When Cu substituting for Ca in Ca4Al6O13 (I-43m) (1 in 8) is calculated with DFT (r2SCAN), the lattice constant a is 8.729 Å, the mean distance from the doped site to its 4 nearest neighbours is 2.070 Å and the change in volume per atom is -2.234 %.
We ran hybrid DFT (HSE06) on Co_C in CN (Pnnm, orthorhombic) (sublattice concentration 1/16) and found that its lattice constant a is 3.978 Å, its lattice constant b is 5.385 Å, its lattice constant c is 2.382 Å, its mean distance from the doped site to its 4 nearest neighbours is 1.768 Å and its change in volume per atom is 5.106 %.
When Pb_In (10-fold site) in RhIn5 (I4/mcm, tetragonal) (sublattice concentration 1/20) is calculated with DFT (r2SCAN), the lattice constant a is 7.067 Å, the lattice constant c is 10.95 Å, the mean distance from the doped site to its 2 nearest neighbours is 2.787 Å and the change in volume per atom is 1.157 %.
We ran DFT (PBEsol) on Co4PdNi (P-6m2, hexagonal) and found that its lattice constant a is 2.534 Å and its lattice constant c is 12.14 Å.
We ran DFT (r2SCAN) on In substituting for Cd (site 2 of 3) in Cd3ZnSe2Te2 (Pm) (1 in 12) and found that its lattice constant a is 7.268 Å, its lattice constant b is 4.424 Å, its lattice constant c is 7.626 Å, its mean distance from the doped site to its 4 nearest neighbours is 2.824 Å and its change in volume per atom is 1.227 %.
We ran DFT (r2SCAN) on P_N (site 2 of 2) in CdSiN2 (Pna2_1, orthorhombic) (sublattice concentration 1/16) and found that its lattice constant a is 5.510 Å, its lattice constant b is 6.790 Å, its lattice constant c is 5.285 Å, its mean distance from the doped site to its 2 nearest neighbours is 2.161 Å and its change in volume per atom is 4.274 %.
When Cl_P in rock-salt InP (sublattice concentration 1/16) is calculated with DFT (r2SCAN), the lattice constant a is 5.515 Å, the mean distance from the doped site to its 6 nearest neighbours is 2.892 Å and the change in volume per atom is 1.241 %.
When O_F in KSnF3 (R-3, rhombohedral) (doped with 8.33% oxygen) is calculated with hybrid DFT (HSE06), the lattice constant a is 6.479 Å, the lattice constant c is 15.67 Å, the mean distance from the doped site to its nearest neighbour is 2.044 Å and the change in volume per atom is -3.883 %.
We ran r2SCAN+D3(BJ) on Cl_Se (site 3 of 5) in ordered HfPtSe2.5Te1.5 (Pm, monoclinic) (sublattice concentration 1/10) and found that its lattice constant a is 6.277 Å, its lattice constant b is 3.782 Å, its lattice constant c is 12.74 Å, its mean distance from the doped site to its 3 nearest neighbours is 2.830 Å and its change in volume per atom is 0.111 %.
When Pt substituting for Sc in Sc4C3 (I-43d) (1 in 16) is calculated with DFT (r2SCAN), the lattice constant a is 7.193 Å, the mean distance from the doped site to its 3 nearest neighbours is 2.074 Å and the change in volume per atom is -0.541 %.
We ran DFT (r2SCAN) on H_O (2-fold site) in In2Ti2O7 (C2/m, monoclinic) (sublattice concentration 1/21) and found that its lattice constant a is 6.442 Å, its lattice constant b is 9.127 Å, its lattice constant c is 5.242 Å, its mean distance from the doped site to its 2 nearest neighbours is 1.820 Å and its change in volume per atom is 0.213 %.
We ran DFT (r2SCAN) on F_O (4-fold site) in HgWO4 (C2/c, monoclinic) (sublattice concentration 1/16) and found that its lattice constant a is 12.05 Å, its lattice constant b is 6.193 Å, its lattice constant c is 5.082 Å, its mean distance from the doped site to its 4 nearest neighbours is 2.304 Å and its change in volume per atom is 3.624 %.